RbLiS (space group P4/nmm, no. 129) | HSE06 | theoretical direct gap Eg,dir: 3.907 eV
Ag2MgGeTe4 (space group I-4, no. 82) | HSE06 | theoretical direct gap Eg,dir: 1.154 eV | hole eff. mass (directional harmonic avg.): 0.264 m₀
TlBiSe2 (space group R3m, no. 160) | PBEsol | theoretical direct gap Eg,dir: 0.215 eV
γ-InSe (space group R3m, no. 160), +1.12% [1-100]/[11-20] shear strain | evGW@r²SCAN | theoretical direct gap Eg,dir: 1.533 eV [experiment: unstrained InSe (rhombohedral, R3m): smallest direct gap 1.35 eV]